Calculations on Zr6AuIn in P4/mmm with r2SCAN yield a permittivity at 633 nm (ε1) of -11 and a permittivity at 633 nm (ε2) of 19.